DFT-PBEsol predicts that InGa6As5Bi2 (Imm2) (biaxially strained by +2.25% in the (001) plane) has an electronic density of states near the Fermi level (within about 0.4 eV) of 0.094 states/eV per atom, an energy relative to the unstrained structure of 5.928 meV/atom and a mean in-plane stress (negative in compression) of 1.681 GPa.